| Formula | Space group | System | Method | Remark | Result |
|---|---|---|---|---|---|
| YMgAg | P-62m | r2SCAN structure | LAK | - | a-axis ρ₀λ figure of merit in the constant-mean-free-path approximation 20.5 ×10⁻¹⁶ Ω m²; resistivity–mean free path product for transport along c, constant-λ approximation 8.92 ×10⁻¹⁶ Ω m²; constant-mean-free-path ρλ (harmonic mean over the three principal axes) 14.3 ×10⁻¹⁶ Ω m² |
| amorphous In-Ga-O with In:Ga = 1:2 | - | O atom (bonded to 3 Ga; to 1 In and 2 Ga without the defect; 2.38 Å from the defect) at an O vacancy holding two H (charge +2; as one H on metal and a hydroxyl; the missing O was bonded to 4 Ga; nearest metals Ga at 1.8 Å, Ga at 2.0 Å, Ga at 2.2 Å, Ga at 2.2 Å and Ga at 3.3 Å) | HSE06 on r2SCAN geometries | such values missed their lab check; a learned potential made the glass | oxygen-17 quadrupolar coupling C_Q -3.59 MHz |
| NiCl$_2$(10$\bar{1}$4) with one added NiCl$_2$ unit | - | reaction Ni* + 2 Cl* + 2 PMe3(g) → NiCl2(PMe3)2(g) at the added Ni atom (originally bonded to 4 Cl), A = 1.44 nm² per surface cell | r2SCAN+rVV10 | not checked against measurements; another spin state is close in energy | overall ΔE per removed atom -1.90 eV |
| α-GaN | - | fluorine atom occupying a nitrogen lattice site (FN), in the q = 0 charge state | DFT-r2SCAN | - | net Bader charge of one nitrogen atom located 3.3 Å from the centre of the defect -1.61 e; net Bader charge of one nitrogen atom located 3.4 Å from the centre of the defect -1.60 e; net Bader charge of one nitrogen atom located 4.1 Å from the centre of the defect -1.61 e; net Bader charge of one nitrogen atom located 4.2 Å from the centre of the defect -1.61 e |
| uncovered Ru(0001) surface | - | reaction AlMe2* → AlMe* + Me* (further dissociation; following AlMe3 → AlMe2* + Me*; the grafted Al is bonded to three Ru of the surface), lateral cell area of 1.01 nm² | rev-vdW-DF2//r2SCAN+rVV10 | not checked against measurements; a ligand had already left the adsorbed group, unlike in the equation; the starting fragment isn't quite the equation's; the surface rearranged as it relaxed | best-site reaction energy to the product, among the sites sampled 0.36 eV |
| bare C54-TiSi2(001) | - | MoCl5 adsorbed on a full inhibitor layer of acetylacetone (enol) (bound by Hacac → C5H7O2* + H*; 2.6 per nm²), less one molecule per cell,, 1.57 nm² cell | optB88-vdW//r2SCAN+rVV10 | not checked against measurements; includes a rearrangement of the surface; the slab has a lower form | E$_{ads}$ of the molecule (negative = bound) -5.36 eV |
| (001)-oriented silicon (2×1 surface, bare apart from the active site) | - | band of the Ge-Cl stretch of Cl bonded to Ge (one mode per cell) at the reacting site before the step Cl* + H* → HCl(g) (at neighbouring atoms of two dimers in one row (Ge-Cl and Ge-H)), A$_{cell}$ = 2.4 nm² | r2SCAN+rVV10 | - | harmonic vibrational wavenumber ν̃ 371 cm⁻¹; harmonic vibrational frequency upon H-to-D isotopic substitution 371 cm⁻¹ |
| amorphous In-Ga-Zn-O (In:Ga:Zn = 2:2:1) | - | Ga atom (bonded to 5 O; 3.54 Å from the defect) at interstitial H (charge -1; as H on metal; nearest metals In at 2.0 Å, Ga at 2.1 Å, In at 2.2 Å, Ga at 2.6 Å and Ga at 3.0 Å) | DFT-r2SCAN | not checked against measurements; a learned potential made the glass; usually not the lowest form at this charge; without the cell's charged background, about 0.2 eV higher per unit of positive charge; with the core hole its sign may differ | initial-state Ga 1s core-level shift (CLS) from the mean Ga binding energy in the defect-free film -0.25 eV; ΔE$_B$(Ga 1s, initial state) with respect to the same site in the defect-free cell -0.08 eV |
| amorphous InGaZnO$_4$ cooled from the melt at 3 K/ps | - | Zn atom (bonded to 4 O at 1.98 to 2.01 Å), sample 8, generated by quenching, no defect introduced | r2SCAN with semicore states | such values missed their lab check; a learned potential made the glass | ⁶⁷Zn quadrupole coupling C_Q (eQV_zz/h) -13.2 MHz |
| surface reaction CH$_3$C(CH$_2$)CH$_2$* + O* ⟶ CH$_3$C(CH)CH$_2$* + OH* on the W(110) slab | - | - | rev-vdW-DF2 | not checked against measurements | surface reaction energy ΔE, each adsorbate in its own cell 0.80 eV |
| N$_2$(ads) → 2 N(ads) on Rh(111) | - | - | optB88-vdW//rev-vdW-DF2 | the same calculation in rev-vdW-DF2 missed its lab check | reaction barrier measured from the adsorbed reactant 2.34 eV; TS energy vs. gas-phase reactant 1.71 eV |
| amorphous In-Ga-Zn-O (In:Ga:Zn = 1:3:2) | - | O atom (bonded to 2 Ga and 2 Zn; 3.60 Å from the defect) at an O vacancy (charge 0; the missing O was bonded to 1 In and 3 Ga; nearest metals Ga at 1.4 Å, Ga at 1.5 Å, Ga at 2.4 Å, In at 2.4 Å and Ga at 3.2 Å) | DFT-r2SCAN | such values missed their lab check; a learned potential made the glass | oxygen-17 quadrupolar coupling C_Q 3.95 MHz; quadrupolar asymmetry parameter η$_Q$ 0.25 |